Computed values

HSE gives the Ti-B pair (Ti_Hf–B_Si) in hafnon (hafnium silicate) (charge 0, spin 1/2, about Cs symmetry, nucleus: O with 1 Si at 1.62 Å, 1 Hf at 2.09 Å and 1 Ti at 2.26 Å, 2.67 Å from the atom with the most spin, mean of 2 alike) (remark: a lower, rearranged state exists) a principal ¹⁷O hyperfine value (smallest in size) of -0.73 MHz, a principal ¹⁷O hyperfine value (middle in size) of -0.91 MHz, a principal ¹⁷O hyperfine value (largest in size) of -9.93 MHz and a core-polarization part of the isotropic ¹⁷O hyperfine coupling of 2.22 MHz.
TASK gives Zn-on-Al substitutional defect near the amorphous Al2O3/amorphous In3GaZn2O8 heterointerface (5.2 Å into the amorphous Al2O3 from interface 1, at a site bonded to 5 O) (remark: one site in one model; shallow levels aren't counted) a stable charge with the Fermi level at the VBM of amorphous In3GaZn2O8 of 0.00 e and a stable charge with the Fermi level at the CBM of amorphous In3GaZn2O8 of -1 e.
rev-vdW-DF2 predicts that SiH3Cl adsorbed on Si-terminated CoSi2(111) carrying 3.4 preadsorbed C2H5C5H4 per nm² (1.49 nm² cell) (remark: the layer has a lower arrangement that the search missed) has a longest Si-H bond length within the adsorbate of 1.49 Å and a Si-Cl bond length within the adsorbate of 2.08 Å.
PBEsol on HSE06 geometries predicts that the La-La pair (La_Zr–La_Zr) in tetragonal zirconium silicate (space group I41/amd, no. 141) (charge -1, spin 1/2, about Cs symmetry, nucleus: O with 1 Si at 1.62 Å and 2 La at 2.39 to 2.41 Å, with the most spin) has an isotropic ¹⁷O hyperfine coupling a of -10.8 MHz, an axial ¹⁷O hyperfine coupling b (A∥ = a + 2b) of -39.3 MHz, a quadrupole coupling eQVzz/h of ¹⁷O of -3.83 MHz and a net spin on the atom (in its Voronoi cell) of 0.255 electrons.